DFT results

## monoclinic GaInB₂N₄ (P2/m)
PBE0@PBE results
computed smallest valence-to-conduction band gap at the same k-point: 4.147 eV

## monoclinic ZnCdIn₄Se₈ (C2), uniaxial strain ∥ [001]: -0.5%
DFT-LDA results
computed smallest valence-to-conduction band gap at the same k-point: 0.846 eV

## Sc₂SeTe₂, two-dimensional (2D) nanosheet, uniaxially strained in-plane by +3%, normal to a shortest lattice vector
HSE results
computed smallest valence-to-conduction band gap at the same k-point: 1.896 eV

## orthorhombic Ba₃HfZr₂O₉ (Cmmm), under biaxial strain of +1.5% in the (001) plane
HSE06@PBE results
computed smallest valence-to-conduction band gap at the same k-point: 5.248 eV

## rhombohedral BaTiO₃, uniaxial strain ∥ [0001]: +1.5%
PW91 results
computed smallest valence-to-conduction band gap at the same k-point: 2.673 eV
experiment: unstrained BaTiO3 (tetragonal, P4mm): smallest direct gap 3.13 eV (single crystal, 298 K, from k^2 extrapolation, optical absorption edge)

## hexagonal ordered Ge₀.₅Si₀.₅O₂ (P6₃), (0001) in-plane biaxial strain of -3%, no out-of-plane cell relaxation
HSE06@PBE results
computed smallest valence-to-conduction band gap at the same k-point: 6.332 eV

## rhombohedral Ga₆AlP₄As₃ (R3m)
GGA-PBEsol results
computed smallest valence-to-conduction band gap at the same k-point: 0.967 eV

## monoclinic InSe
PBE+D3(BJ) results
computed smallest valence-to-conduction band gap at the same k-point: 1.085 eV
experiment: InSe (hexagonal layered): smallest direct gap 1.4 eV

## Ba3Bi2O6 (I4/mmm), on the lattice of Ba3In2O6
GGA-PBEsol results
computed smallest valence-to-conduction band gap at the same k-point: 0.921 eV

## hexagonal MoSSe (P6₃mc), under biaxial strain of +2.25% in the (0001) plane
GFN1-xTB (tight binding) results
remark: doubtful: it relaxed to a cell whose proportions differ from the given one's by over 8%
computed smallest valence-to-conduction band gap at the same k-point: 1.057 eV

## 2H-Si
GW (G0W0 from PBE) results
computed smallest valence-to-conduction band gap at the same k-point: 1.589 eV
experiment: Si (phase not stated): smallest direct gap 3.4 eV (4 K)

## CsCl-type RbCl, under biaxial strain of +2.4% in the (110) plane
HSE06@PBE results
computed smallest valence-to-conduction band gap at the same k-point: 6.341 eV
experiment: unstrained RbCl (Fm-3m): band gap 8.3 eV